First-principles data

We ran PBE0-D3(BJ)/SMD//B3LYP-D4 on Si–O bond scission in aqueous Si(OSiH$_3$)$_3$-OH, a molecular model of SiO$_2$, by H2O with the aid of H$_3$PO$_4$ (3 further explicit waters, etchant at 1 mol/L, associative path) (remark: this method missed its lab check) and found that its ΔG‡ at 25 °C (maximum rise in G from the reactants or any prior minimum) is 72.9 kJ mol⁻¹ and its log10 k (Eyring, per bond, k in s⁻¹, 25 °C, 1 M etchant) is 0.0. When interstitial C in zinc-blende GaAs in F-43m (charge +1, spin 1/2, about C2v symmetry, nucleus: Ga with 4 As at 2.43 to 2.46 Å, 3.47 Å from the atom with the most spin, mean of 4 alike) is calculated with r2SCAN on HSE06 geometries (remark: the isotropic part lacks core polarization; in a test radical the isotropic part was over 25% off the all-electron value), the gallium-69 contact hyperfine constant is 120 MHz and the ⁶⁹Ga anisotropic hyperfine parameter b (A∥ = a + 2b) is 9.50 MHz. We ran r2SCAN+rVV10 on wurtzite Zn$_{0.67}$Mg$_{0.33}$O:Ge with 2.08% cation-site substitution and 2.08% of cation sites vacant for charge compensation (stress-free, one quasi-random Zn30Mg16GeO48 cell) and found that its mean in-plane Born effective charge of O (plane normal to c) is -1.95 e and its mean Z*$_{33}$ of O (3 ∥ c) is -2.01 e. When a Si dangling bond (backed by two Si and one O) near the interface of SiO2 on Si0.75Ge0.25(001) strained to Si (0.7 Å into the Si0.75Ge0.25 from interface 2, total charge +1, reaction: Si-H + H in a bond of the channel → bare Si + H2) is calculated with hybrid DFT (HSE06) (remark: one path at one site in one model; the H2 is bound to the site; this method missed its lab check), the activation energy of the forward reaction is 1.10 eV, the activation energy of the reverse reaction is 0.73 eV and the ΔE$_{rxn}$ is 0.37 eV. When a freestanding 0.44-nm-diameter nanowire oriented along the [001] direction of molybdenum silicide (MoSi$_2$) in I4/mmm, #139 (9 atoms per repeat, as Mo3Si6, 300 K, current along the wire) is calculated with DFT (r2SCAN) (remark: not checked against measurements; partly reconstructed from the ideal cut; magnetic here, unlike the bulk, perhaps spuriously; another spin state competes), the ballistic conductance is 1.50 G₀, the ballistic conductance per unit area is 0.757 ×10¹⁵ S/m², the ballistic conductance per unit area relative to bulk is 6.31, the (σ/τ)/(σ/τ)_bulk at equal constant τ is 7.27 and the majority-spin fraction of the ballistic conductance is 33 %. We ran DFT (r2SCAN) on Cr on Ru's site at the antiphase boundary on (112) in RuAl in Pm-3m (with a shift of 1/2[11-1], after sliding sideways from the ideal structure) and found that its Q$_{Bader}$(Cr), site nearest the fault plane is 0.46 e, its distance between chromium and its closest atom, for Cr on the site nearest the fault plane is 2.444 Å, its chromium Bader net charge away from the fault (bulk-like site) is 0.24 e, its distance between Cr and its closest neighboring atom, far from the fault is 2.647 Å and its relaxation volume far from the fault is 2.2 Å^3. We ran hybrid DFT (HSE06) on a Si–Ge defect pair (Si$_{\mathrm{i}}$–Ge$_{\mathrm{Si}}$) in diamond cubic Si (charge -1, spin 1/2, about Cs symmetry, nucleus: Si with 4 Si at 2.35 to 2.47 Å and 1 Ge at 2.53 Å, 2.53 Å from the atom with the most spin, mean of 2 alike) (remark: probably depends on the cell's size; sensitive to the k-mesh; the isotropic part lacks core polarization) and found that its isotropic part of the ²⁹Si hyperfine tensor is 21.3 MHz and its b(²⁹Si) (A∥ = a + 2b) is 0.69 MHz. When the 180° DW on (100) in tetragonal KNbO$_3$ (at -1% biaxial strain across the polar axis) is calculated with r2SCAN+rVV10 (remark: not checked against measurements), the γ$_{DW}$ is 16.9 mJ/m², the ΔP (across the wall) is 90.5 μC/cm2, the expansion across the domain wall is 1 pm and the largest Bloch-like polar displacement in the wall is 0.000 Å. We ran ωB97M(2)//PBE0-D3(BJ) on the gas-phase reaction V(NEtMe)4 → V(NHMe)(NEtMe)3 + C2H4 (remark: not checked against measurements) and found that its ΔH^‡(298 K), single step is 270.3 kJ mol⁻¹. When the gas-phase reaction SiH → Si + H is calculated with PBE0-D3(BJ), the Si-H bond length to the leaving ligand in the reactant is 1.531 Å, the summed Wiberg-Mayer bond order to the departing ligand is 0.99, the relaxed bond force constant k$_{relaxed}$ for the bond that dissociates is 234 N/m, the q$_{Bader}$(leaving ligand) in the reactant is -0.71 e and the bond snapping energy (electronic, unrelaxed fragments) is 299 kJ mol⁻¹. We ran ωB97M(2)//PBE0-D3(BJ) on gaseous Mn(C5Me5)2 and found that its energy of the sextet relative to the doublet is 173.7 kJ/mol. We ran r2SCAN+rVV10//rev-vdW-DF2 on the dissociation of adsorbed SiCl$_2$I$_2$ into adsorbed SiClI$_2$ and adsorbed Cl on the Si-terminated (021) surface of C49-TiSi$_2$ (indexed with a < c < b) (remark: not checked against measurements; the surface itself rearranges; an adsorbate has partly split) and found that its ΔE$_r$ (each adsorbed species calculated separately) is -1.60 eV. We ran hybrid DFT (HSE06) on an O interstitial (O$_{\mathrm{i}}$) in bixbyite In$_2$O$_3$ in Ia-3, #206 (charge -1, spin 1/2, about C1 symmetry, nucleus: In with 7 O at 2.18 to 2.43 Å, 2.43 Å from the atom with the most spin) (remark: this charge is never the stable one; the isotropic part lacks core polarization) and found that its ¹¹⁵In isotropic hyperfine constant is -48.1 MHz and its ¹¹⁵In dipolar hyperfine coupling T (A∥ = A$_{iso}$ + 2T) is -1.01 MHz. We ran LAK on r2SCAN geometries on a Ga atom (bonded to 4 O at 1.80 to 1.88 Å) in amorphous Ga2O3 (defect-free, quenched sample 1) (remark: such values missed their lab check; a learned potential made the glass) and found that its ⁷¹Ga quadrupolar coupling constant C_Q is 16.2 MHz. We ran binary-encounter-Bethe (BEB) theory on Hartree-Fock orbitals with an ωB97M-V threshold on gaseous TiMe4 (name: tetramethyltitanium) (remark: not checked against measurements; Hartree-Fock's electronic state may differ from DFT's) and found that its total ionisation cross section σ$_{ion}$ for 70 eV electrons is 16.6 Å², its total ionisation cross section σ$_{ion}$ for 100 eV electrons is 16.0 Å², its total ionisation cross section σ$_{ion}$ for 200 eV electrons is 12.6 Å², its total ionisation cross section σ$_{ion}$ for 500 eV electrons is 7.34 Å² and its total ionisation cross section σ$_{ion}$ for 1000 eV electrons is 4.44 Å². When an O atom (neighbours Ga at 1.96 Å (which has 5 O), In at 2.10 Å (6 O), In at 2.27 Å (5 O), In at 2.37 Å (4 O); 2.84 Å from the defect) at an O vacancy (charge +1; the missing O was bonded to 2 In and 1 Ga; nearest metals In at 2.0 Å, Ga at 3.1 Å, In at 3.1 Å, Ga at 3.2 Å and Ga at 3.2 Å) in amorphous ternary oxide containing indium and gallium in a mole ratio of 1 to 1 is calculated with HSE06 on r2SCAN geometries (remark: a learned potential made the glass; this form is never the stable one in HSE06), the s-projected atomic spin population (PAW sphere) is 0.008 electrons and the spin-up minus spin-down p occupancy of the atom's PAW sphere is 0.046 electrons. We ran r2SCAN + transition-state theory with a kT/h prefactor on a Si dangling bond (backed by three Si, a model of the Pb1 centre) near the interface of Si(001)/SiO$_2$ interface (0.6 Å into the Si from interface 2, total charge 0, reaction: Si• + H2 → Si-H + H) (remark: one path at one site in one model; the same calculation in HSE06 missed its lab check) and found that its log10 of the ZPE-corrected forward rate constant in s⁻¹ at 125 °C is 1.6 and its log10 of the ZPE-corrected forward rate constant in s⁻¹ at 400 °C is 6.4. When Na on Si's site in β-Si3N4 in P63/m is calculated with DD-RSH-CAM (remark: this charge state isn't settled), the minimum Na–N interatomic distance in charge state +3 is 2.30 Å, the off-center distance of the Na dopant, charge state +3 is 2.56 Å, the minimum Na–N interatomic distance in charge state 0 is 2.37 Å, the off-center distance of the Na dopant, charge state 0 is 2.24 Å, the minimum Na–N interatomic distance in charge state -1 is 2.20 Å and the off-center distance of the Na dopant, charge state -1 is 2.11 Å. We ran r2SCAN+rVV10//rev-vdW-DF2 on SiCl2F2 adsorbed on Si-terminated TaSi2(10-12) (remark: the same calculation in rev-vdW-DF2 missed its lab check) and found that its adsorption energy ΔE$_{ads}$ (exothermic negative) is -0.35 eV and its ΔE$_{form}$ (ref. HF(g), SiH$_4$(g), HCl(g), H$_2$(g)) is -4.77 eV. When surface V_Sc on ScSi(010) (CrB prototype, Sc/Si termination) (ideal cut, lowest-energy termination) is calculated with DFT (r2SCAN) (remark: not checked against measurements; uses lower magnetic states in which it wasn't relaxed), the Vineyard pre-exponential factor of the jump rate across [001] is 21 THz and the ν$_{imag}$ at the saddle point (magnitude), across [001] is 3.5 THz. We ran HSE06 ΔSCF on r2SCAN geometries on a Zn atom (neighbours O at 1.93, 1.94 and 2.02 Å; H at 1.56 Å; nearest metal Zn at 2.75 Å; 1.56 Å from the defect) at an O vacancy holding one H (charge -1; as H on metal; the missing O was bonded to 3 In and 1 Zn; nearest metals In at 1.8 Å, In at 2.0 Å, Zn at 2.1 Å, In at 3.2 Å and In at 3.4 Å) in amorphous ternary oxide containing indium and zinc in a mole ratio of 2 to 1 (remark: not checked against measurements; a learned potential made the glass; it may ionize in a larger cell; metals trap two of the electrons, and in HSE06 such forms are almost never as stable as charge +1; includes a lasting rearrangement of the glass; without the cell's charged background, about 0.2 eV higher per unit of positive charge) and found that its Zn 2p core-level binding energy shift relative to the Zn average in the defect-free film is 0.29 eV. We ran rev-vdW-DF2 on r2SCAN+rVV10 geometries on one HF molecule on free-standing monolayer 1H-WSe2 with two Se vacancies, one in each face and as close as they can be (remark: r2SCAN+rVV10 missed its lab check on the few such cases measured; one such state, which may not be the lowest) and found that its energy relative to the free gas (dissociated and chemisorbed) is -0.60 eV. When the Lomer edge dislocation in CdTe in F-43m (Burgers vector 1/2⟨110⟩, line along ⟨110⟩, glide plane (001), lowest core structure found, dipole array with cores 23 Å apart) is calculated with DFT (r2SCAN) (remark: the same calculation in HSE06 missed its lab check; the cell has little or no gap, so it may not be converged; the crystal between the cell's cores is strongly sheared), the highest occupied level relative to the bulk VBM, over both cores (bulk band gap 1.17 eV) is 0.85 eV and the energy of the lowest empty state with respect to the top of the bulk valence band, taken over both cores, at a bulk energy gap of 1.17 eV is 0.94 eV. We ran B2GP-PLYP-D3(BJ)//ωB97X-D3(BJ) on the reaction MoHF$_5$(g) → MoF$_5$(g) + H(g) (remark: not checked against measurements) and found that its bond dissociation energy at 0 K is 1.09 eV.